Simulation summary

| formula | system | method | remark | ΔG_PC relative to isolated reactants (T = 25 °C) [kJ mol⁻¹] |
|---|---|---|---|---|
| aqueous cleavage of the Si-H bond of SiH2(NH2)-H (a cluster model of hydrogen-rich nitride or polysilazane) by HF | microsolvated by 3 extra waters, 1 mol/L etchant, associative route | LC-ωPBE-D3(BJ)/SMD//B3LYP-D4 | this method missed its lab check | -121.8 |
| Si–Si bond scission by HF2⁻ in water for the silicon model cluster Si(OH)3–SiF3 | microsolvated by 3 extra waters, 1 mol/L etchant, associative route | PBE0-D3(BJ)/SMD//B3LYP-D4 | this method missed its lab check | -95.9 |
| Si–Si bond scission by NH2O⁻ in water for the silicon model cluster SiHF2–SiH3 | microsolvated by 3 extra waters, 1 mol/L etchant, associative route | LC-ωPBE-D3(BJ)/SMD//B3LYP-D4 | this method missed its lab check | -157.0 |
| wet-chemical oxidation of the Si-Si bond in the silicon model cluster SiH3-SiH3 by aqueous HO2⁻ | additional explicit waters: none, etchant: 1 mol/L, oxidation mechanism: stepwise | ωB97M-V/C-PCM//B3LYP-D4 | this method missed its lab check; with so few waters the separated reactants lie too high, so the etchant seems too reactive | -544.3 |
| the aqueous cleavage of the In-N bond of In(OH)2(H2O)-NH2 (a cluster model of InN) by HF | 3 further explicit waters, etchant at 1 mol/L, a path on which the metal first binds the new group | r2SCAN-D4/SMD//B3LYP-D4 | this method missed its lab check; includes the metal's uptake of water; the metal may hold too few waters | -23.8 |
| aqueous acid attack by H3O⁺ on cluster-modeled SiO2 (Si(OH)F2-OSiH3) with hydrolytic Si-O bond rupture | microsolvated by 4 extra waters, 1 mol/L etchant, associative route | PBE0-D3(BJ)/SMD//B3LYP-D4 | this method missed its lab check; probably too high, as the hydronium must stay beside the bond | 33.9 |
| Si–N scission of a water-solvated silicon nitride cluster (Si(NHSiH3)2(NH2)-NHSiH3) by H3PO4 in combination with the H3O⁺ cation | with 3 extra water molecules treated explicitly, 1 mol L⁻¹ preassembled etchant, via an associative pathway | r2SCAN-D4/SMD//B3LYP-D4 | this method missed its lab check | -78.8 |
| aqueous TaO(OH)2-OTaO(OH)2 + F⁻ reaction (Ta–O cleavage, Ta2O5 cluster model) | explicit solvation by 6 further H2O, 1 mol dm⁻³ etchant, mechanism in which the metal first coordinates the new ligand | r2SCAN-D4/SMD//B3LYP-D4 | this method missed its lab check; includes the metal's uptake of water; the metal may hold too few waters; forms with a further bridge, which can be much lower, were left out | -103.7 |